DFT results

RPA (VASP, free layers: 2, k points: 12, layers: 4) gives atomic oxygen on the Ni monolayer supported on Cu/Co(0001) at a strain of +2% a O adsorption energy at 1/4 ML of -2.86 eV.
the mean of r²SCAN and BEEF-vdW gives chemisorbed O on 1 ML Cu/Ru(0001) strained by +3% a O adsorption energy at 1/4 ML of -1.98 eV, a O adsorption energy from 1/4 to 1/2 ML of -1.00 eV, a O adsorption energy from 1/2 to 1 ML of 0.39 eV and an energy of swapping the top two layers under oxygen of 0.29 eV/atom.
r²SCAN (our DFT code, free layers: 2, k points: 12, layers: 6) predicts that chemisorbed O on 1 ML Pd/Ir(111) strained by +1% has a O adsorption energy at 1/4 ML of -1.20 eV.
r²SCAN (VASP, free layers: 3, k points: 12, layers: 6) predicts that O* on strained Co(0001) (ε = -4.5%) has a O adsorption energy at 1/4 ML of -2.56 eV and a O adsorption energy from 1/4 to 1/2 ML of -1.31 eV.
HSE06 (VASP) predicts that atomic oxygen on the Rh monolayer supported on Os/Ru(0001) at a strain of +3% has a O adsorption energy at 1/4 ML of -1.91 eV and a change in work function at 1/4 ML of 0.87 eV.
r²SCAN (our DFT code, four layers) gives the platinum (111) surface with adsorbed O atoms a O adsorption energy at 1/4 ML of -1.22 eV and a O adsorption energy from 1/4 to 1/2 ML of -0.68 eV.
r²SCAN (our DFT code, free layers: 2, k points: 12, layers: 6) predicts that chemisorbed O on 1 ML Co/Rh(111) strained by -4% has a O adsorption energy at 1/4 ML of -2.88 eV.
the mean of r²SCAN and BEEF-vdW gives oxygen on a monolayer of Cu on Ni on Cu(111) at +2% strain a O adsorption energy at 1/4 ML of -1.68 eV, a upright O vibration at 1/4 ML of 453 cm⁻¹ and an energy of swapping the top two layers under oxygen of -0.36 eV/atom.